{"compound": "KLaS2 (potassium lanthanum sulfide)", "space_group": "R-3m, #166", "system": "at 3 GPa", "method": "DFT (PBEsol)", "ΔV/V_0 [%]": -6.275}